First-principles data

Crystal	System	Method	Remark	Result
a 5-layer stack of MoS2 in AbA BcB AbA CaC AbA stacking	sites lettered from the bottom, anions in capitals	rev-vdW-DF2 with spin-orbit coupling	not checked against measurements	atom-averaged electrostatic potential of layer 2 minus that of layer 1 (counting from the bottom) -51.1 mV; atom-averaged electrostatic potential of layer 3 minus that of layer 2 (counting from the bottom) 61.4 mV; atom-averaged electrostatic potential of layer 4 minus that of layer 3 (counting from the bottom) 61.7 mV; atom-averaged electrostatic potential of layer 5 minus that of layer 4 (counting from the bottom) -70.0 mV
a 5-layer stack of BN in Ab Bc Ab Ba Ab stacking	sites lettered from the bottom, anions in capitals	HSE06 on r2SCAN+rVV10 geometries	not checked against measurements	atom-averaged electrostatic potential of layer 2 minus that of layer 1 (counting from the bottom) 129.6 mV; atom-averaged electrostatic potential of layer 3 minus that of layer 2 (counting from the bottom) -111.1 mV; atom-averaged electrostatic potential of layer 4 minus that of layer 3 (counting from the bottom) -1.9 mV; atom-averaged electrostatic potential of layer 5 minus that of layer 4 (counting from the bottom) -22.2 mV
4-layer WSe2 with AbA BaB AcA CaC stacking	stacking listed bottom to top, anions in uppercase	r2SCAN+rVV10	not checked against measurements	atom-averaged electrostatic potential of layer 2 minus that of layer 1 (counting from the bottom) 6.8 mV; interlayer charge transfer (electrons moving from layer 1 up to layer 2) -0.11 ×10¹² cm⁻²; atom-averaged electrostatic potential of layer 3 minus that of layer 2 (counting from the bottom) -48.1 mV; interlayer charge transfer (electrons moving from layer 2 up to layer 3) 1.47 ×10¹² cm⁻²; atom-averaged electrostatic potential of layer 4 minus that of layer 3 (counting from the bottom) -8.0 mV; interlayer charge transfer (electrons moving from layer 3 up to layer 4) 0.08 ×10¹² cm⁻²
5-layer stack of WS2 in AbA BcB CbC BaB AbA stacking	stacking listed bottom to top, anions in uppercase	HSE06 on r2SCAN+rVV10 geometries	not checked against measurements	atom-averaged electrostatic potential of layer 2 minus that of layer 1 (counting from the bottom) -42.1 mV; atom-averaged electrostatic potential of layer 3 minus that of layer 2 (counting from the bottom) -0.2 mV; atom-averaged electrostatic potential of layer 4 minus that of layer 3 (counting from the bottom) -49.5 mV; atom-averaged electrostatic potential of layer 5 minus that of layer 4 (counting from the bottom) -6.8 mV